ordered Sn0.75Ge0.25O2 in Immm, #71 / HSE06 / theoretical widest gap near the Fermi level: 2.765 eV / theoretical gap between filled and empty levels: 2.765 eV
3C-SiC in F-43m, neutral Si vacancy, 54-atom cell / PBE / theoretical widest gap near the Fermi level: 0.667 eV / theoretical gap between filled and empty levels: 0.000 eV [measured: undoped SiC (beta, F-43m): band gap 2.4 eV]
3R-copper indium oxide / mBJ / theoretical widest gap near the Fermi level: 0.739 eV / theoretical gap between filled and empty levels: 0.739 eV
LiNaNb2O6 in R3, #146 / r²SCAN0 / theoretical widest gap near the Fermi level: 5.816 eV / theoretical gap between filled and empty levels: 5.816 eV
Al5GaP6 in Cm, #8, substitutional Sn on the P site (site 2 of 6), sublattice concentration 1/18 / HSE06 / theoretical widest gap near the Fermi level: 1.319 eV / theoretical gap between filled and empty levels: 0.173 eV
ordered In0.5Ga0.5P in P3m1, #156 / PW91 / theoretical widest gap near the Fermi level: 0.543 eV / theoretical gap between filled and empty levels: 0.543 eV [measured: In0.5Ga0.5P (phase not stated): band gap 1.83 eV (p-type layer in tandem cell)]
GePt2SiTi2 in R3m, #160, neutral antisite Ge on the Ti sublattice (site 1 of 2), 24 atoms per supercell / r²SCAN / theoretical widest gap near the Fermi level: 0.463 eV / theoretical gap between filled and empty levels: 0.463 eV
Pb2ZrTiO6 in P4mm, N substituting for O (next to 1 Zr), 1 in 24 / r²SCAN0 / theoretical widest gap near the Fermi level: 2.292 eV / theoretical gap between filled and empty levels: 0.000 eV / largest spin moment on one atom: 0.649 μB